With HSE06 on r2SCAN+rVV10 geometries, we obtain for Sc-doped polar orthorhombic ZrO$_2$ (Pca2₁) with Sc on 12.5% of cation sites and charge-compensating vacancies on 3.12% of O sites (film orientation (001), biaxial strain +2%, one Zr$_{28}$Sc$_4$O$_{62}$ SQS, switching path: uniform, via tetragonal) (remark: the polar phase is strongly distorted; the tetragonal structure is distorted) a calculated band-gap energy (at the transition state) of 5.42 eV.
Calculations on Si-doped m-Hf$_{0.25}$Zr$_{0.75}$O$_2$ (P21/c), 6.25 cat% Si (fully relaxed Zr$_{23}$Hf$_7$Si$_2$O$_{64}$ supercell, one special quasi-random structure) with r2SCAN+rVV10 (remark: not checked against measurements) yield a calculated band-gap energy (counting any defect levels) of 4.34 eV.